Ta2AlScO8 in P1 | DFT (PBEsol) | ΔE_mix vs. P21 ScTaO4 and P21 AlTaO4: -5.583 meV per atom